DFT results

* Cu (copper) (Fm-3m), decohesion at a (111) layer of bismuth atoms substituting for copper, Γ_Bi = 9.04 nm⁻² (1 per 2 primitive 2D cells), cell charge q = 0, cleaved between atomic planes spaced by 2.06 Å: r²SCAN (remark: not checked against measurements; the guests by themselves already part the crystal) W_sep(with Bi) − W_sep(pure) per Bi atom for rigid cleavage -1.51 eV, maximum traction under rigid separation 6.08 GPa, peak traction change Δσ_max/σ_max,0 relative to the pure crystal -72.6 %